Calculated properties

Mg2Ni (C2/m, No. 12), at 20 GPa | DFT (PBE) | N(E) within ~0.4 eV of EF 0.348 states/eV per atom | relative enthalpy ΔH vs. the P6222 polymorph 416.3 meV atom⁻¹
Pb6HgZnS8 (P2/m) | optB88-vdW | me* 0.22 m_0
GeSi4 (C2/m, No. 12), +1% uniaxial strain along [010] | SevenNet-l3i5 (machine-learned potential) | atomic volume 21 A^3/atom
PtSe2, nanosheet, on the lattice of PtS2 | SCAN | calculated energy gap 1.3 eV